Calculated properties

perovskite SrTiO3 with 1 Ti replaced by Zr in a supercell of 4 formula units, (110) film at +2% biaxial strain, space group P1, pseudocubic axes a ≤ b by DFT-LDA (remark: not checked against measurements; for one orientation of the dopants; omits the quantum motion that keeps real SrTiO3 non-polar; includes local shifts around the defects) → avg. Ti polar shift ∥ a 0.039 Å, average polar displacement of Ti along b 0.053 Å, site-averaged Ti polar displacement δ_c 0.099 Å
bare TiN(100), (benzene)(1,3-cyclohexadiene)ruthenium adsorbed on a full inhibitor layer of acetylacetone (enol) (bound by Hacac → C5H7O2* + ½ H2; 3.4 per nm²), 1.78 nm² cell by optB88-vdW//r2SCAN+rVV10 (remark: not checked against measurements; its electronic state is in doubt) → molecular adsorption energy (negative if bound) -0.76 eV
aqueous reaction Si(NHSiH3)3-NH2 + HF + CH3COOH (Si–N cleavage, silicon nitride cluster model), 3 further explicit waters, etchant at 1 mol/L, its parts already together, associative path by LC-ωPBE-D3(BJ)/SMD//B3LYP-D4 (remark: this method missed its lab check; the change with temperature is unreliable; ωB97M-V's Si-N barriers are far below those from measured etch rates) → log10 of the Eyring rate constant per bond (s⁻¹) at 80 °C and 1 M preassociated etchant 8.8
the gas-phase dissociative electron attachment e⁻ + MoF4(OH) → MoF4⁻ + OH by B2GP-PLYP-D3(BJ)//ωB97X-D3(BJ) (remark: not checked against measurements) → minimum energy thermochemically required for the reaction at 0 K 1.00 eV
reaction H2O + SiH2(GeH3)2 → SiH2(OH)(GeH3) + GeH4 in aqueous solution, undissociated molecules at 1 mol/L in pure water, no explicit solvent by ωB97M-V/C-PCM//B3LYP-D4 (remark: checked against only a few measurements) → reaction Gibbs energy Δ_rG at 25 °C -63.8 kJ mol⁻¹
surface reaction SiH2SiH2(ad) → 2 SiH2(ad) on the Si-terminated (011) face of IrSi (lattice constants b < a < c) by rev-vdW-DF2 (remark: this method missed its lab check; an adsorbate has partly split; a pose with a barely broken bond is lower) → forward activation barrier from the adsorbed reactant 0.50 eV
gas-phase dissociation CF3CH2CHF2⁻ (rearranged) → CHF2CH2CF2 + F⁻, parent molecule: 1,1,1,3,3-pentafluoropropane by ωB97M-V//ωB97X-D3(BJ) (remark: not checked against measurements; the ion is at best metastable) → dissociation energy (T = 0 K) 1.67 eV
hydroxylated monoclinic ZrO2(-111), with 4.5 bridging OH per nm², reaction O-H* + Ru(EtCp)2 → O-Ru(EtCp)* + EtCpH (Ru(EtCp)2 = bis(ethylcyclopentadienyl)ruthenium) at a full inhibitor layer of butylphosphonic acid (bound by BuPO3H2 + OH* → PC4H10O3* + H2O; 4.5 per nm²), less one molecule per cell,, 1.33 nm² cell, gas at 10 Pa by transition-state theory on ωB97M-V//r2SCAN+rVV10 (remark: not checked against measurements; from a constrained structure, not a true saddle; the final products' energy is unknown; the reference layer relaxed to a lower form; with estimated vibrations) → log10 of the net rate per site in s⁻¹ at 150 °C, for this reaction in the absence of competing ones -55.7, log10 of the net rate per site in s⁻¹ at 250 °C, for this reaction in the absence of competing ones -45.4, log10 of the net rate per site in s⁻¹ at 350 °C, for this reaction in the absence of competing ones -38.4
step in which adsorbed Ir(CH2CHCH2)2 and adsorbed H react to give adsorbed Ir(CH2CHCH2) and adsorbed CH3CHCH2 on Ir(211) by optB88-vdW//rev-vdW-DF2 (remark: the same calculation in rev-vdW-DF2 missed its lab check) → activation energy relative to the separately adsorbed reactants 1.18 eV
attack of HF(aq) that breaks the Si–N bond of Si(NHSiH3)F2-NHSiH3 (a cluster representing silicon nitride), 3 further explicit waters, etchant at 1 mol/L, associative path by ωB97M-V/SMD//B3LYP-D4 (remark: this method missed its lab check; no saddle was found, so a constrained structure stands in for it) → TS3 electronic energy (Si-N bond breaks, vs. free reactants) -43.9 kJ mol⁻¹
pair of neutral Si and P atoms in vacuum, lowest electronic state found, head-on collision, by centre-of-mass energy by scalar-relativistic r2SCAN (remark: not checked against measurements) → distance of closest approach r_0 at E = 1000 eV 0.4055 Å, distance of closest approach r_0 at E = 3000 eV 0.2448 Å
NiSi2 (space group Fm-3m), free-standing 1.14 nm thick (110) film, 6 atomic layers, 300 K, current along [1-10] by RPBE on rescaled r2SCAN geometries (remark: not checked against measurements) → ballistic conductance per unit width 5.73 G₀/nm, ballistic electrical conductance divided by cross-section area 0.382 ×10¹⁵ S/m², ballistic conductance per unit area relative to bulk 0.642, ratio of electrical conductivity to that of the bulk for a common constant relaxation time 0.561
In-Ga-O in the amorphous phase (In:Ga at. ratio 1:5), O atom (bonded to 3 Ga; 3.45 Å from the defect) at interstitial H (charge -1; as a hydroxyl; nearest metals Ga at 2.5 Å, Ga at 2.5 Å, Ga at 2.7 Å, Ga at 3.0 Å and Ga at 3.1 Å) by r²SCAN (remark: such values missed their lab check; a learned potential made the glass; metals trap two of the electrons, and in HSE06 such forms are almost never as stable as charge +1; includes a lasting rearrangement of the glass) → ¹⁷O quadrupolar coupling constant C_Q 4.20 MHz, quadrupolar asymmetry parameter η_Q 0.35
Al:HfO2, tetragonal P42/nmc, 6.25% cation-site substitution with 1.56% compensating and 3.12% additional uncompensated O-site vacancies, stress-free, one quasi-random Hf30Al2O61 cell by GGA-PBEsol (remark: the same calculation in r2SCAN+rVV10 missed its lab check; the tetragonal cell is distorted, and is tetragonal only on average) → ⟨ε^S⟩, static relative permittivity 27.9, ε_min^S (static, smallest principal value) 22.0, intermediate principal clamped static permittivity ε^S 29.9, largest principal static dielectric constant at fixed strain 31.9
sinoite (Si2N2O), Cu replacing Si (CuSi), charge +1, spin 2, about C1 symmetry, nucleus: Si with 1 O at 1.61 Å and 3 N at 1.71 to 1.74 Å, 3.15 Å from the atom with the most spin, mean of 2 alike by HSE (remark: the isotropic part lacks core polarization) → isotropic ²⁹Si hyperfine parameter A_iso 7.59 MHz, b(²⁹Si) (A∥ = a + 2b) -0.25 MHz
NiAl (space group Pm-3m), free-standing 1.82 nm thick (110) film, 9 atomic layers, with 8.6 O atoms/nm² adsorbed in an ordered layer on the top face, 300 K, current along [001], by projection on atomic spheres by r²SCAN → G_layer/G_total (ballistic, layer 6 from the top, Al/Ni) 11.1 %, G_layer/G_total (ballistic, layer 7 from the top, Al/Ni) 12.1 %, G_layer/G_total (ballistic, layer 8 from the top, Al/Ni) 11.8 %, G_layer/G_total (ballistic, layer 9 from the top, Al/Ni) 13.8 %
Ba3Sn5 (space group Cmcm), r2SCAN structure, axes b < a < c by r2SCAN+SOC + Boltzmann transport with a constant mean free path (remark: the same calculation in r2SCAN missed its lab check) → ordinary low-field Hall coefficient R_H for B ∥ a at 295 K (negative for electrons) 3.15 ×10⁻¹⁰ m³/C, ordinary Hall coefficient for B ∥ b and ω_cτ ≪ 1 at 295 K (R_H < 0 for electrons) 11.0 ×10⁻¹⁰ m³/C, ordinary weak-field Hall coefficient at 295 K with the field along the c axis (negative for electron-like carriers) -1.64 ×10⁻¹⁰ m³/C, ordinary Hall coefficient R_0 in the weak-field limit at 295 K, averaged over directions (negative for electron-like carriers) 4.16 ×10⁻¹⁰ m³/C
the gas-phase reaction Zr(OEt)4 → Zr(OH)(OEt)3 + C2H4 by transition-state theory on ωB97M(2)//PBE0-D3(BJ) (remark: not checked against measurements) → log10 k∞ (s⁻¹) at 200 °C -16.4, log10 k∞ (s⁻¹) at 300 °C -11.0, log10 k∞ (s⁻¹) at 400 °C -7.2
TaN (space group Fm-3m), in shear on (110) along [1-10], other stresses relaxed by r²SCAN (remark: in r2SCAN the structure is unstable, or nearly so, even before it's strained) → elastic strain energy per atom at a shear strain of 1.4% 2.0 meV per atom, elastic strain energy per atom at a shear strain of 3.5% 12.3 meV per atom, elastic strain energy per atom at a shear strain of 7% 45.2 meV per atom, elastic strain energy per atom at a shear strain of 10.5% 90.6 meV per atom, elastic strain energy per atom at a shear strain of 12.2% 116.6 meV per atom, elastic strain energy per atom at a shear strain of 13% 128.0 meV per atom
amorphous phase of In-Ga-Zn-O with 1:1:2 cation stoichiometry, O atom (bonded to 2 In, 1 Ga and 1 Zn at 1.99 to 2.25 Å), defect-free, quenched sample 3 by HSE06 on r2SCAN geometries (remark: such values missed their lab check; a learned potential made the glass; the sign means little, as η is near 1) → ¹⁷O quadrupolar coupling constant C_Q 2.72 MHz
amorphous In-Ga oxide (In:Ga = 1:1), O atom (bonded to 2 In and 1 Ga; 2.71 Å from the defect) at interstitial H (charge +1; as a hydroxyl; nearest metals In at 2.6 Å, Ga at 2.8 Å, In at 2.8 Å, Ga at 3.0 Å and Ga at 3.0 Å) by LAK on r2SCAN geometries (remark: such values missed their lab check; a learned potential made the glass) → ¹⁷O quadrupolar coupling constant C_Q 3.75 MHz
otherwise hydrogen-covered 4H-SiC(11-20), reaction SiF4(g) → SiF3* + F* (dissociative adsorption; SiF3 goes to the C atom and F to the Si atom) at two bonded surface atoms (bare Si and bare C), 1.07 nm² cell by transition-state theory on rev-vdW-DF2//r2SCAN+rVV10 (remark: r2SCAN+rVV10 missed its lab check on barriers) → log10(rate/s⁻¹) per free site from the gas at 1 Torr, 1100 °C 2.1, log10(rate/s⁻¹) per free site from the gas at 1 Torr, 1350 °C 2.2, log10(rate/s⁻¹) per free site from the gas at 1 Torr, 1600 °C 2.3
ferroelectric LiNbO3 (space group R3c), B replacing Li (BLi) by r2SCAN with HSE06 band edges + a polaron self-interaction correction → ZPL (h⁺ capture at q = +1) 4.15 eV, Franck–Condon shift for hole capture at charge +1 0.77 eV, mean phonon energy of the q → q + 1 hole-capture transition with q = +1 90 meV, lower bound on the Huang–Rhys factor S for hole capture in charge state +1 8.5, classical hole capture barrier (q = +1) 3.69 eV, PL FWHM (300 K, hole capture, initial charge +1) 0.64 eV
gas-phase dissociation Mo(CO)2(CNMe) → Mo(CO)(CNMe) + CO, CNMe: methyl isocyanide by PBE0-D3(BJ)//ωB97X-D3(BJ) (remark: not checked against measurements; a ground state's spin is unsure) → ΔE_diss(0 K) 2.65 eV